First-principles data

crystal	space group	system	theory	remark	result
Ti2CN	I41/amd, #141	scandium diffusion via vacancies, alloy with ordered site occupancy, diffusing atom at a Ti lattice site, forming a pair with a missing Ti atom	r2SCAN	-	Bader charge of Sc in the lowest-energy configuration 1.74 e; m_Sc, lowest-energy state 0 μ_B; defect-induced volume change upon relaxation, lowest-energy state 1.9 Å³; shortest Sc-N distance in the lowest-energy state 2.17 Å; shortest Sc-C distance in the lowest-energy state 2.19 Å
perovskite-phase BaTiO3 with La occupying 4 of the Ba sites and Sc occupying 4 of the Ti sites in 8 formula units	-	1 SQS, stress = 0, SG Cc, pseudocubic a ≤ b ≤ c	LDA	not checked against measurements; includes local shifts around the defects	average Ti polar off-centering along a 0.063 Å; average Ti polar off-centering along b 0.063 Å; mean polar off-centring of titanium along the c axis 0.071 Å
gaseous InF3(C2H4)	-	name: (ethylene)trifluoroindium	binary-encounter-Bethe (BEB) theory on G0W0 levels//ωB97X-D3(BJ)	not checked against measurements	electron collisional ionisation rate coefficient in a Maxwellian plasma with kT_e = 2 eV 6.9e-17 m³/s; electron collisional ionisation rate coefficient in a Maxwellian plasma with kT_e = 3 eV 9.3e-16 m³/s; electron collisional ionisation rate coefficient in a Maxwellian plasma with kT_e = 5 eV 8.8e-15 m³/s; electron collisional ionisation rate coefficient in a Maxwellian plasma with kT_e = 10 eV 6.1e-14 m³/s
amorphous In-Ga oxide (In:Ga = 2:1)	-	metal with a share of the trapped electrons at interstitial H (charge -1; with two electrons trapped on metals)	HSE06 on r2SCAN geometries	such values missed their lab check; a learned potential made the glass; most sites may ionize in a larger cell; some sites aren't minima in HSE06; most sites include a lasting rearrangement of the glass; most sites are probably less stable than at charge +1	average absolute value of e²qQ/h (C_Q) for ⁷¹Ga at 10 such sites occupied by gallium 18.3 MHz; smallest magnitude of the ⁷¹Ga quadrupole coupling constant C_Q over 10 sites where the metal is Ga 6.0 MHz; upper end of the range of unsigned ⁷¹Ga quadrupole couplings C_Q at 10 such gallium sites 33.8 MHz; 1σ scatter in the magnitude of C_Q(⁷¹Ga) over 10 sites occupied by Ga 8.9 MHz
Si monovacancy near the interface between Si3N4 and Si(111)	-	0.7 Å inside Si, measured from interface 1, 1 N + 3 Si bonded	HISS	one site in one model; a nearby site is lower; a lower state of another sort isn't counted; the same calculation in HSE06 missed its lab check	U_eff (q = -1) 0.70 eV
amorphous Ga-Zn-O with Ga:Zn = 5:1	-	O atom (neighbours Ga at 1.85 Å (which has 4 O), Ga at 1.90 Å (4 O), Ga at 1.94 Å (3 O); 2.88 Å from the defect) at an O vacancy (charge 0; the missing O was bonded to 2 Ga and 1 Zn; nearest metals Ga at 1.6 Å, Ga at 1.7 Å, Zn at 2.6 Å, Ga at 3.0 Å and Ga at 3.3 Å)	LAK ΔSCF on r2SCAN geometries	not checked against measurements; a learned potential made the glass	O 1s core-level shift (CLS) from the mean O binding energy in the pristine film 0.46 eV
the reaction CH3OH* → CH3O* + H* on Al-terminated D023-ZrAl3(110)	-	-	rev-vdW-DF2	not checked against measurements	surface reaction energy ΔE, each adsorbate in its own cell -1.32 eV
inward diffusion of O at the Pd(111) surface	-	the most weakly bound atom of an adsorbed layer of 5.0 O atoms/nm² (3 per cell), with the others left on the surface, from its most stable site up to 2.15 Å deep to that 2.15 to 4.3 Å deep	rev-vdW-DF2 + harmonic transition-state theory	not checked against measurements	base-10 logarithm of the rate constant in s⁻¹ at 200 °C -5.3; base-10 logarithm of the rate constant in s⁻¹ at 300 °C -2.1; base-10 logarithm of the rate constant in s⁻¹ at 400 °C 0.1
WCl5 adsorbed on bare hexagonal La2O3(0001)	-	coverage 0.83 per nm², intact	RPBE-D3//r2SCAN+rVV10	not checked against measurements	ΔE_ads (negative means binding) -2.82 eV
single O adatom supported on a MoTe2 monolayer sheet	-	-	rev-vdW-DF2	the same calculation in r2SCAN+rVV10 missed its lab check on barriers	ΔE_hop, easy direction 0.846 eV
zinc-blende ZnS(110), with one H2S for each top Zn, a third of them split into SH and H	-	band of the umbrella of CH3 bonded to Si (3 modes per cell) at the reacting site after the step S-H* + SiMe3(NMe2) → S-SiMe3* + HNMe2, 1.2 nm² cell	PBEsol	not checked against measurements; the product may have lower forms	out-of-plane IR intensity per cell 9.7 km/mol
w-AlN	-	germanium–sulfur complex (Ge_Al–S_N), charge -1, spin 1/2, about Cs symmetry, nucleus: Al with 4 N at 1.86 to 1.91 Å, 4.79 Å from the atom with the most spin, mean of 3 alike	HSE06	-	site spin magnetisation (Voronoi-cell integration) 0.005 electrons; s-orbital spin population in the atom's PAW sphere 0.001 electrons; integrated p spin density inside the atomic PAW sphere 0.002 electrons